A15 Nb3Ge (space group Pm-3n), Mg substituting for Nb, 4.17% Mg | HISS | near-Fermi-level density of states (DOS, window half-width ≈ 0.4 eV): 0.637 states/eV per atom
Ba3Al2GeSi(100) slab (space group #44), 10.7 Å thick film | HSE06 | calculated energy band gap: 0.0 eV
SrPt2Zn3 (space group P6/mmm), neutral O interstitial, 36-atom cell | r2SCAN | maximum host-atom displacement Δr_max: 0.135 Å
NaH4O2I (space group #2), Te(I), 1-in-6 replacement | optB86b-vdW | total magnetic moment per cell: 0.999 μB | maximum local spin moment: 0.407 μB
SrCaScAgTe4 (space group #10) | HSE06 | VRH shear modulus G: 21.17 GPa | Hill-averaged Young's modulus: 54.88 GPa | Poisson's ratio νH in the Hill approximation: 0.296 | longitudinal wave speed cL in a polycrystal: 3.693 km s⁻¹ | polycrystalline transverse sound velocity: 1.988 km s⁻¹ | Debye temperature from elastic constants: 211.1 K
W2Co intermetallic (space group #140), (101) surface, 7.4 Å thick film | AM05 (remark: doubtful: the cells may differ in a second way, such as a distortion that only some of them made, so their differences needn't come from the stated change) | electron work function: 4.3 eV
RhAl2 intermetallic (space group #189), (10-10) surface, 6.1 Å thick film | HSE06 | calculated energy band gap: 0.0 eV
ZrSe2I2 (space group #12), nanosheet, 1-layer | HSE06+D3 | mean NN distance: 2.652 Å | vertical height h between the lowest and highest atoms: 4.269 Å | lattice parameter along the a axis: 7.317 Å | b: 12.75 Å
zinc diarsenide (ZnAs2) (space group #14), (001) surface, 11.7 Å thick film | HSE06 | surface energy: 0.6 J/m2
niobium silicide (Nb3Si2) (space group #127), (101) surface, 7.7 Å thick film | r2SCAN | mean NN distance: 2.518 Å | slab thickness between the outermost nuclei: 7.054 Å | minimum interatomic distance: 2.359 Å
Pa (space group I4/mmm), Y substituting for Pa, 1 in 32 | r2SCAN | ΔE_sub: 1.0 eV
Mg2RhAu4 intermetallic (space group #139) | LDA | near-Fermi-level density of states (DOS, window half-width ≈ 0.4 eV): 0.377 states/eV per atom
Ba2Sr2SeTe3 (space group #65) | PET-OMAD-S (machine-learned potential) | polycrystalline transverse sound velocity: 1.956 km s⁻¹ | Debye temperature from elastic constants: 193.6 K
Sr2Ni4GeSi (space group #164), Vac(Ni)^0 (next to 3 Ni and 3 Si), 32-site supercell, all Δμ = 0 relative to the elemental phases | MACE-MPA-0 (machine-learned potential) | defect formation enthalpy ΔHf: 0.9 eV
silver zinc aluminum telluride (Ag2ZnAlTe4) (space group #82), Sn(Al), 1-in-4 replacement | r2SCAN | ΔE_sub: 0.4 eV
MnAuAg intermetallic (space group #107) | PBEsol | lowest zone-center optical phonon frequency (negative if imaginary): 133.2 cm⁻¹